DFT results

* HfO₂(1̄11) (monoclinic), bare slab with 0.8 HF per nm² added, recoil ejection of Hf from the surface, kick along the outward normal to the Hf atom, which has 6 Hf-O and 1 Hf-F bonds to the surface and lies 1.71 Å below the highest atom, 1.31 nm² cell at 0 K, one trajectory after a recoil of 25.3 eV: r2SCAN molecular dynamics ΔE_pot(t = 113.43 fs) 14.44 eV, ΔE_pot(t = 146.25 fs) 16.35 eV, ΔE_pot(t = 177.22 fs) 16.50 eV, ΔE_pot(t = 206.95 fs) 16.08 eV, ΔE_pot(t = 241.94 fs) 18.55 eV
* rearranged form of amorphous InGaZnO4 with OH, recoil ejection of In from the surface, kick along the outward normal to the In atom, which has 6 In-O bonds to the surface and lies 2.19 Å below the highest atom, 1.16 nm² cell at 0 K, one trajectory after a recoil of 10.3 eV: r2SCAN molecular dynamics (remark: may be off, as the trajectory didn't conserve energy well; a learned potential made the glass) ΔE_pot(t = 181.18 fs) 7.18 eV, ΔE_pot(t = 238.18 fs) 7.17 eV, ΔE_pot(t = 289.18 fs) 7.08 eV
* rearranged form of bare β-Si3N4(0001), one impact of a neutral 25 eV Ar atom, incident along the normal, aimed at a point 0.1 Å from the highest Si atom, on a line that passes 0.10 Å from Si 0.6 Å below the top and 1.66 Å from N at the top, slab at 0 K, depths below the host's highest atom, negative above it: r2SCAN molecular dynamics (remark: one trajectory, not a mean) ΔE_pot(t = 56.2 fs) 15.43 eV, ΔE_pot(t = 75.4 fs) 14.53 eV, ΔE_pot(t = 95 fs) 11.79 eV, ΔE_pot(t = 114.5 fs) 7.53 eV, ΔE_pot(t = 154.8 fs) 8.54 eV, ΔE_pot(t = 196.5 fs) 7.14 eV
* Si0.5Ge0.5(100)-(2×1), with one H on each dimer atom, then modified (added O: 6.5 per nm²), recoil ejection of O from the surface, kick along the outward normal to the O atom, which has 1 O-Ge and 1 O-Si bonds to the surface and lies 1.23 Å below the highest atom, 1.22 nm² cell at 0 K, one trajectory after a recoil of 11.4 eV: r2SCAN molecular dynamics ΔE_pot(t = 66.72 fs) 9.43 eV, ΔE_pot(t = 98.32 fs) 8.75 eV
* m-ZrO₂(1̄11) (bare, then O exchanged for 2 Br, 6.8/nm²), recoil ejection of ZrBr3 from the surface, kick along the outward normal to the group ZrBr3 as a whole, which has 3 Zr-Br bonds to the surface and whose Zr lies 2.12 Å below the highest atom, 1.33 nm² cell at 0 K, one trajectory after a recoil of 2.348 eV: r2SCAN molecular dynamics (remark: may be off, as the trajectory didn't conserve energy well) ΔE_pot(t = 44.04 fs) 0.27 eV, ΔE_pot(t = 95.04 fs) 0.57 eV, ΔE_pot(t = 149.04 fs) 0.71 eV, ΔE_pot(t = 218.04 fs) 1.02 eV, ΔE_pot(t = 305.03 fs) 1.32 eV, ΔE_pot(t = 416.03 fs) 1.15 eV
* surface obtained by adding 3.6 O atoms per nm² to bare Al(111), recoil ejection of AlO from the surface, kick along the outward normal to the group AlO as a whole with ligands that it shared with its neighbours, which has 6 Al-Al, 1 Al-O and 2 O-Al bonds to the surface and whose Al lies 0.61 Å below the highest atom, 0.83 nm² cell at 0 K, one trajectory after a recoil of 12.33 eV: r2SCAN molecular dynamics ΔE_pot(t = 175.65 fs) 9.20 eV
* clean Si(100)-p(2×2) asymmetric-dimer surface after addition of 13.5 F/nm², one impact of a neutral 25 eV Ar atom, incident along the normal, aimed at a point 0.1 Å from the highest atom, which is F, on a line that passes 0.10 Å from F 1.0 Å above the top and 1.01 Å from Si 0.2 Å below the top, slab at 0 K, depths below the host's highest atom, negative above it: r2SCAN molecular dynamics (remark: one trajectory, not a mean) ΔE_pot(t = 97.8 fs) 13.28 eV, ΔE_pot(t = 176.2 fs) 14.88 eV, ΔE_pot(t = 251.2 fs) 12.88 eV, ΔE_pot(t = 281.2 fs) 11.35 eV, ΔE_pot(t = 341.2 fs) 11.87 eV, ΔE_pot(t = 383.2 fs) 10.82 eV
* free monolayer of h-BN, one impact of a neutral 25 eV F atom, incident along the normal, on a line that passes 0.71 Å from B at the top and 0.73 Å from N at the top, slab at 0 K, depths below the host's highest atom, negative above it: r2SCAN molecular dynamics (remark: one trajectory, not a mean) ΔE_pot(t = 0.6 fs) -0.47 eV, ΔE_pot(t = 4.5 fs) -0.75 eV, ΔE_pot(t = 8.4 fs) -0.65 eV, ΔE_pot(t = 12.4 fs) 5.15 eV, ΔE_pot(t = 15.1 fs) 11.99 eV, ΔE_pot(t = 20.8 fs) 8.19 eV
* initially bare Cu(111), then modified (added Cl: 9.1 per nm²), recoil ejection of CuCl from the surface, kick along the outward normal to the group CuCl as a whole with ligands that it shared with its neighbours, which has 9 Cu-Cu, 2 Cu-Cl and 2 Cl-Cu bonds to the surface and whose Cu lies 1.60 Å below the highest atom, 0.66 nm² cell at 0 K, one trajectory after a recoil of 5.297 eV: r2SCAN molecular dynamics ΔE_pot(t = 16.43 fs) 0.57 eV, ΔE_pot(t = 33.85 fs) 1.12 eV, ΔE_pot(t = 54.49 fs) 1.14 eV, ΔE_pot(t = 76.49 fs) 1.83 eV, ΔE_pot(t = 97.16 fs) 2.15 eV, ΔE_pot(t = 120.81 fs) 2.70 eV
* amorphous SiO₂ with free OH at a surface density of 1.4 groups/nm², one impact of a neutral 25 eV Xe atom, incident along the normal, on a line that passes 0.34 Å from O 0.6 Å below the top and 1.46 Å from Si 1.2 Å below the top, slab at 0 K, depths below the host's highest atom, negative above it: r2SCAN molecular dynamics (remark: the total energy wasn't well conserved; one trajectory, not a mean; a learned potential made the glass) ΔE_pot(t = 1.3 fs) -0.03 eV, ΔE_pot(t = 11.8 fs) 0.08 eV, ΔE_pot(t = 22.3 fs) 1.01 eV, ΔE_pot(t = 34.3 fs) 4.37 eV, ΔE_pot(t = 37.3 fs) 5.09 eV, ΔE_pot(t = 47.8 fs) 7.62 eV
* surface obtained by adding 1.2 N atoms per nm² to bare Mo(110), recoil ejection of MoN from the surface, kick along the outward normal to the group MoN as a whole with ligands that it shared with its neighbours, which has 10 Mo-Mo and 3 N-Mo bonds to the surface and whose Mo lies 1.10 Å below the highest atom, 0.84 nm² cell at 0 K, one trajectory after a recoil of 9.319 eV: r2SCAN molecular dynamics ΔE_pot(t = 147.86 fs) 7.99 eV, ΔE_pot(t = 201.01 fs) 8.18 eV, ΔE_pot(t = 228.41 fs) 7.98 eV
* (100) germanium substrate, originally bare with buckled dimers in a p(2×2) pattern, that has taken up 0.8 × 10¹⁴ O atoms cm⁻², recoil ejection of Ge from the surface, kick along the outward normal to the Ge atom, which has 2 Ge-Ge and 1 Ge-O bonds to the surface and lies 0.07 Å below the highest atom, 1.28 nm² cell at 0 K, one trajectory after a recoil of 6.258 eV: r2SCAN molecular dynamics ΔE_pot(t = 163.88 fs) 3.74 eV, ΔE_pot(t = 208.88 fs) 3.71 eV
* surface obtained by adding 3.5 H atoms per nm² to bare W(110), recoil ejection of WH from the surface, kick along the outward normal to the group WH as a whole with ligands that it shared with its neighbours, which has 10 W-W and 2 H-W bonds to the surface and whose W lies 1.06 Å below the highest atom, 0.85 nm² cell at 0 K, one trajectory after a recoil of 10.88 eV: r2SCAN molecular dynamics ΔE_pot(t = 16.19 fs) 1.18 eV, ΔE_pot(t = 31.59 fs) 2.64 eV, ΔE_pot(t = 51.39 fs) 4.46 eV, ΔE_pot(t = 71.19 fs) 6.19 eV, ΔE_pot(t = 97.04 fs) 7.74 eV, ΔE_pot(t = 131.55 fs) 9.05 eV